r2SCAN+rVV10 run on O vacancy with 2 La in place of 2 Hf beside it near the interface of amorphous HfO2 on monolayer WS2, distance from interface 1 into the amorphous HfO₂: 1.1 Å (remark: one site in one model; shallow levels aren't counted; a nearby site is lower; a lower state of another sort isn't counted) finished: equilibrium defect charge for any Fermi-level position within the band gap of monolayer WS₂ = 0.00 e